With r2SCAN ΔSCF, we obtain for a Ga atom (with a share of the trapped electrons; neighbours O at 1.86, 1.87 and 1.88 Å; nearest metal Zn at 2.54 Å; 1.76 Å from the defect) at an O vacancy (charge 0; the missing O was bonded to 2 Ga and 1 Zn; nearest metals Zn at 1.6 Å, Ga at 1.8 Å, Ga at 1.8 Å, Zn at 3.2 Å and In at 3.4 Å) in amorphous InGaZnO4 cooled from the melt at 270 K/ps (remark: not checked against measurements; a learned potential made the glass) a Ga 2p core-level shift (CLS) from the mean Ga binding energy in the pristine film of -0.25 eV.
Calculations on an isolated F⁰–Lu⁰ atom pair (lowest electronic state found, classical scattering, repulsive part of the potential, F projectile on a stationary Lu target, lab-frame energy) with scalar-relativistic r2SCAN (remark: not checked against measurements) yield a nuclear stopping cross-section S_n(E) at E = 111 eV of 56.2 eV Å², a nuclear stopping cross-section S_n(E) at E = 333 eV of 104 eV Å², a nuclear stopping cross-section S_n(E) at E = 1109 eV of 186 eV Å² and a nuclear stopping cross-section S_n(E) at E = 3326 eV of 275 eV Å².
With DFT-r2SCAN, we obtain for tetragonal P42/nmc ZrO2 with Sc substituting 6.25% of the cation sites and F substituting 3.12% of the anion sites (unstressed, disorder represented by a single Zr30Sc2O62F2 quasirandom cell) (remark: not checked against measurements) a theoretical VBM–CBM gap (counting any defect levels) of 4.63 eV.
Calculations on the reaction MoCl5* + Zn* → MoCl4* + ZnCl* on Mo(110) with rev-vdW-DF2 (remark: this method puts whole depositions too far uphill) yield a ΔE_rxn (species adsorbed separately) of -0.72 eV.
Calculations on gaseous Ir(nacnac)3 (nacnac: N,N'-dimethyl-2,4-pentanediiminato) with PBE0-D3(BJ) yield a total dipole moment of 0.00 D, a highest occupied molecular orbital (HOMO) energy of -4.64 eV, a theoretical HOMO–LUMO gap of 4.42 eV, a zero-point vibrational energy of 1549.8 kJ mol⁻¹, a standard entropy S° at 298 K of 788 J/(mol K) and a harmonic IR peak position of the most intense band of 1570 1/cm.
Calculations on tricarbonyl(trimethylenemethane)ruthenium adsorbed on a full inhibitor layer of 1,3-dimethylimidazol-2-ylidene (bound by IMe → C5H7N2* + ½ H2; 3.8 per nm²), less one molecule per cell, on pristine Ru(0001) (1.57 nm² surface unit cell) with transition-state theory on rev-vdW-DF2//r2SCAN+rVV10 (remark: not checked against measurements; the adsorbed precursor has a lower state, perhaps behind a barrier; with estimated vibrations) yield an activation energy for molecular desorption from the Arrhenius equation at 250 °C of 0.59 eV, a log10 of the rate coefficient for molecular desorption in s⁻¹ at 150 °C of 10.5, a log10 of the rate coefficient for molecular desorption in s⁻¹ at 250 °C of 11.9 and a log10 of the rate coefficient for molecular desorption in s⁻¹ at 350 °C of 12.8.
With DFT-r2SCAN, we obtain for the asymmetric 61.9° grain boundary (1 -5 5)/(-7 -1 1) (Σ17) in L12 Ni3Si (remark: not checked against measurements; its electronic or magnetic state is unsure) a grain boundary formation energy of 1.1 J/m².
With PBEsol ΔSCF on r2SCAN geometries, we obtain for Mo(Ga) in β-Ga2O3 (charge +3, on the Ga site with 4 O at 1.84 to 1.87 Å, atom: O with 1 Mo at 1.76 Å and 1 Ga at 2.19 Å, 1.8 Å from the defect) (remark: such values missed their lab check) an O 1s BE shift referenced to the same crystallographic site in the pristine host of 1.95 eV and an O 1s core-level binding energy shift relative to the average over O sites in the perfect crystal of 2.06 eV.
With DFT-PBEsol, we obtain for S substituting for Si at the (101) twin boundary in MnP-type NiSi (0.99 solute atoms per nm²) (remark: not checked against measurements; a lower structure may exist) a segregation energy from the same sort of site in bulk NiSi (negative if bound) at the most stable site of -0.30 eV.
Calculations on an added Ag atom in a-W2N (largest interstitial voids as initial sites, relaxed, arithmetic mean over sites) with PBEsol on r2SCAN geometries (remark: not checked against measurements; a learned potential made the glass; the glass settled further at some sites) yield a heat of solution relative to bulk Ag of 1.18 eV.
With DFT-r2SCAN, we obtain for the H(i)–H(i) pair in quartz (SiO2) (P3221) (defect charge of 0) an O Bader charge averaged over 4 atoms located 2.4 Å from the center of the defect of -1.62 e, an O Bader charge averaged over 2 atoms located 2.5 Å from the center of the defect of -1.61 e, a Si Bader charge averaged over 2 atoms located 2.5 Å from the center of the defect of 3.23 e, an O Bader charge averaged over 2 atoms located 2.7 Å from the center of the defect of -1.62 e, a Si Bader charge averaged over 2 atoms located 2.8 Å from the center of the defect of 3.23 e and a Si Bader charge averaged over 2 atoms located 3.1 Å from the center of the defect of 3.23 e.
With TASK on r2SCAN geometries, we obtain for SiGe (F-43m) with P on 0.926% of the Ge sites (2.2×10²⁰ cm⁻³) (ordered alloy, periodic array of neutral dopants, at the undoped r2SCAN lattice, no spin-orbit coupling) (remark: not checked against measurements) an electron Fermi energy referenced to the conduction band edge of 0.099 eV.
Calculations on tetrakis(dimethylamido)hafnium adsorbed on a full inhibitor layer of benzotriazole (bound by benzotriazole → C6H4N3* + ½ H2; 4.7 per nm²) on pristine Cu(111) (1.48 nm² surface unit cell) with r2SCAN+rVV10 yield a shortest Hf–H distance between the molecule and an inhibitor (Hf in the molecule, H in the inhibitor) of 3.10 Å, a z(Hf, precursor) − z(top heavy atom, undisturbed layer) of 3.7 Å and a net QTAIM (Bader) charge of the adsorbed species of 0.01 e.
Calculations on an isolated He⁰–Si⁰ atom pair (lowest-lying state found, taken as positive with the positive pole at Si) with scalar-relativistic r2SCAN yield a dipole moment at a separation of 2 Å of -0.66 D, a dipole moment at a separation of 2.2 Å of -0.44 D, a dipole moment at a separation of 2.4 Å of -0.29 D and a dipole moment at a separation of 2.6 Å of -0.19 D.
With DFT-PBEsol, we obtain for Ce-doped rutile TiO2 (1 Ce replacing Ti in 8 formula units) (stress-free, space group Cm) (remark: not checked against measurements) a theoretical VBM–CBM gap of 1.81 eV.
Calculations on acetylacetone (enol) adsorbed on θ-TaN(0001), with a full layer of NH in the places of the next N (intact molecule, surface coverage 1.12 nm^-2) with r2SCAN+rVV10 (remark: an idealized termination) yield an E_def,surf of 0.04 eV, an energy cost of distorting the adsorbate from its free geometry to its adsorbed geometry of 0.00 eV, an interaction energy of the strained adsorbate and surface in the distortion/interaction analysis of -0.66 eV and an adsorption energy contribution from nonlocal vdW correlation of -0.45 eV.
With harmonic transition-state theory on RPBE//rev-vdW-DF2, we obtain for decomposition of surface-bound CH3CH2CH2CH3 to CH3CH2CH2CH2* and H* on Ru/Si-terminated CsCl-type RuSi (110) a log10 of the reverse reaction rate per site in s⁻¹ at unit coverages and 300 °C of 8.5 and a common logarithm of the reaction probability per molecule striking the surface from the gas at 300 °C of -17.3.
With LAK + Boltzmann transport with a constant relaxation time, we obtain for Pd2Be (I4/mmm) (r2SCAN structure) (remark: the same calculation in r2SCAN missed its lab check on Hall coefficients for a constant mean free path; a component's sign depends on the scattering that is assumed) an initial slope dρ_H/dB of the ordinary Hall resistivity for B ∥ a at 295 K (negative if electron-like) of -0.782 ×10⁻¹⁰ m³/C, a low-field ordinary Hall coefficient R_H at 295 K for B ∥ c of -0.258 ×10⁻¹⁰ m³/C and an orientationally averaged weak-field ordinary Hall coefficient at 295 K of -0.608 ×10⁻¹⁰ m³/C.
With DD-r2SCAN, we obtain for the F(C)–V(Si) pair in 4H-SiC (on a hexagonal C lattice site and a quasi-cubic Si lattice site, total spin moment 1 μB in the 0 charge state and 0 μB in the -1 charge state) (remark: such values missed their lab check) a Franck–Condon energy E_FC in final charge state 0, from the ground-state geometry of initial charge state -1 of 0.38 eV, a Huang–Rhys factor S for relaxation in charge state 0 from the geometry of charge state -1 of 5.2, an effective phonon energy ħΩ in charge state 0, along the 0/-1 configuration coordinate of 66 meV, a Franck–Condon energy E_FC in final charge state -1, from the ground-state geometry of initial charge state 0 of 0.42 eV, a Huang–Rhys factor S for relaxation in charge state -1 from the geometry of charge state 0 of 5.4 and an effective phonon energy ħΩ in charge state -1, along the 0/-1 configuration coordinate of 71 meV.
With DFT-HSE06, we obtain for the (O2)_Se substitutional defect in an isolated GaSe monolayer (remark: such sites, shapes and spins missed their lab check) a total spin moment, charge state 0 of 0.0 Bohr magnetons, a total spin moment, charge state -1 of 1 Bohr magnetons and a total spin moment, charge state -2 of 0.0 Bohr magnetons.
Calculations on the gas-phase dissociative electron attachment e⁻ + Zr(OMe)2 → Zr(OMe)⁻ + OCH3 with r2SCAN-D4//ωB97X-D3(BJ) (remark: not checked against measurements; a ground state's spin is unsure) yield a thermodynamic energy threshold E_thr at 0 K of 4.37 eV.
With DFT-r2SCAN, we obtain for an ordered alloy formed by replacing 1 out of every 16 Ge atoms with Ti in Ge (Fd-3m) (F-43m Ge15Ti cell, zero net charge, [111] tensile loading, transverse and shear stresses relaxed) a spacing of the Ge-Ge neighbours stretched most by the load at 0% strain in tension of 2.480 Å, a spacing of the Ge-Ge neighbours stretched most by the load at 1% strain in tension of 2.496 Å, a spacing of the Ge-Ge neighbours stretched most by the load at 2.5% strain in tension of 2.523 Å, a spacing of the Ge-Ge neighbours stretched most by the load at 5% strain in tension of 2.570 Å, a spacing of the Ge-Ge neighbours stretched most by the load at 7.5% strain in tension of 2.623 Å and a spacing of the Ge-Ge neighbours stretched most by the load at 10% strain in tension of 2.683 Å.
Calculations on an extra Au atom in amorphous Ta50C25N25 (relaxed from the largest voids, mean over sites) with DFT-r2SCAN (remark: not checked against measurements; a learned potential made the glass) yield a heat of solution relative to bulk Au of 1.53 eV.
With ωB97M-V//ωB97X-D3(BJ), we obtain for the gas-phase dissociation CF3COOH⁻ → CF2C(O)OH⁻ + F (parent molecule: trifluoroacetic acid) (remark: not checked against measurements; the ion is at best metastable) a ΔE_diss(0 K) of 3.26 eV.
Calculations on regular Zn-O bond near the a-SiO2/a-InGaZnO4 interface (0.6 Å into the amorphous SiO2 from interface 1, total charge 0, reaction: among the atoms of Zn-O + NH3, a step that breaks In-O, In-O, Zn-O, Zn-O, Zn-O, Si-N and N-H and forms In-O, Zn-N, Zn-O, Zn-N and O-H) with r2SCAN+rVV10 + transition-state theory with a kT/h prefactor (remark: one path at one site in one model; a more direct path may be much lower; may include a change elsewhere in the stack; not checked against measurements) yield a log10(k_forward [s⁻¹]), ZPE included, at 125 °C of -37.4, a log10(k_forward [s⁻¹]), ZPE included, at 400 °C of -16.6, a log10 of the ZPE-corrected reverse rate constant in s⁻¹ at 125 °C of -8.6 and a log10 of the ZPE-corrected reverse rate constant in s⁻¹ at 400 °C of 0.4.
With ωB97M-V//ωB97X-D3(BJ), we obtain for the gas-phase dissociation MoCl2(OMe)⁻ → MoCl2 + OCH3⁻ (remark: not checked against measurements) a ΔE_diss(0 K) of 4.05 eV.
Calculations on Mg(Al) in ordered In0.125Al0.875N (Cm) (ordered alloy, 2a site coordinated by 4 N at an average distance of 1.91 Å, Δμ_Mg = -1.4 eV and Δμ_Al = -3.06 eV relative to the elemental phases) with r2SCAN with HSE06 band edges (remark: not checked against measurements) yield an E_form at the VBM (q = 0) of 1.63 eV, an E_form at the VBM (q = -1) of 2.50 eV and a formation energy ΔE_f with the Fermi level at the center of the bandgap of 0.24 eV.
Calculations on the reaction SiH2* → SiH* + H* (decomposition of an adsorbed fragment; the group's H moves to a surface Si atom that is two bonds from its site) bridging the two atoms of one dimer (Si and Si) on otherwise clean Si(001)-2×1, with one P atom just under the site (2.36 nm² cell) with r2SCAN+rVV10 yield a bond distance of the new H-Si bond in the product state of 1.50 Å.
Calculations on gaseous CuCp(PMe3) (name: (cyclopentadienyl)(trimethylphosphine)copper) with ωB97M-V//ωB97X-D3(BJ) yield a carbon 2p content of the orbital vacated by vertical electron removal of 76 %, a copper 3d content of the orbital vacated by vertical electron removal of 20 % and an RMS radius of the orbital vacated by vertical ionization of 1.9 Å.
Calculations on the formation of SiH3 and HCl from SiH3Cl and a free H atom via gas-phase abstraction with ωB97M-V//ωB97X-D3(BJ) yield a ΔH_r(T = 298 K) of 30.4 kJ mol⁻¹, a free enthalpy of reaction Δ_rG at 100 °C and 1 bar of 16.1 kJ mol⁻¹, a free enthalpy of reaction Δ_rG at 200 °C and 1 bar of 12.4 kJ mol⁻¹, a free enthalpy of reaction Δ_rG at 300 °C and 1 bar of 8.9 kJ mol⁻¹ and a free enthalpy of reaction Δ_rG at 400 °C and 1 bar of 5.6 kJ mol⁻¹.
With PBE0-D3(BJ)//ωB97X-D3(BJ), we obtain for gaseous Mg(NH2) (name: amidomagnesium) (remark: not checked against measurements) a vertical ionisation energy (VIE) of 7.26 eV, an adiabatic ionisation energy of 7.20 eV, a vertical electron affinity (VEA) of 0.93 eV, an adiabatic electron affinity (AEA) of 1.00 eV and a vertical detachment energy (VDE) of the anion of 1.02 eV.
Calculations on CCCC adsorbed at the Ni-terminated (100) face of δ-Ni2Si, with axes b < a < c with rev-vdW-DF2 yield a nearest surface Ni distance from adsorbate C of 1.86 Å, a nearest surface Si distance from adsorbate C of 2.04 Å and a longest carbon-carbon bond length in the adsorbate of 1.35 Å.